DFT results

Compound & Space group & Functional & Electron effective mass m$_n$* (density of states) [m_e] & Effective density of states at the conduction band edge at 300 K [per cm³] & Separation between the lowest conduction band and the next one of the same spin [eV] & Hole mass [m_e] & Valence-band density-of-states effective mass [m_e] & Hole effective density of states (Nv) at 300 K [per cm³] \\
\hline
IrY$_2$O$_6$ & P2$_1$/c & r²SCAN & 3.6 & 1.7e+20 & 0.17 & 4.2 & 7.4 & 5e+20 \\